VASP (PBE) run on Ge in Si(001) under Cl at Δμ = −0.115 eV finished: surface energy = 0.449 J/m², clearing potential = -0.867 eV, mean surface stress = 0.196 N/m, distance to a phase boundary = 0.75 eV